crystal	system	functional	Bader charge of the Ta atom (defect charge +3) [e]	Bader charge of the Ta atom (defect charge +2) [e]	Bader charge of the Ta atom (defect charge +1) [e]	Bader charge of the Ta atom (defect charge 0) [e]
zinc-blende ZnS	tantalum substituting for zinc	DFT-r2SCAN	2.16	1.95	1.69	1.40